DFT results

Pd6CuAs in I4/mmm, (100) surface, 10.1 Å film by optPBE-vdW -> calculated band gap 0.00 eV